Calculations on the reaction Mo(C₆H₆)* + O* → Mo* + cyclo[CH(O)CHCHCHCHCH]* on Mo(321) with harmonic transition-state theory on optB88-vdW//rev-vdW-DF2 (remark: the same calculation in rev-vdW-DF2 missed its lab check on barriers; the barrier may be far too high, as the path may not begin at the reactant's lowest pose; the path's real top is probably higher; only an estimate, as no saddle converged) yield a log₁₀(k_−1/s⁻¹), reverse step, per site with θ = 1 for each reacting adsorbate, T = 300 °C of 7.4.

With harmonic transition-state theory on RPBE//rev-vdW-DF2, we obtain for the bond-breaking step CH₃CH₂OH* → CH₃CH₂O* + hydrogen adatom on ruthenium (0001) with a preadsorbed CH₂CHCHCH₂ density of 2.0 nm⁻² (surface cell area 1.02 nm²) a log₁₀(k_−1/s⁻¹), reverse step, per site with θ = 1 for each reacting adsorbate, T = 300 °C of 3.9.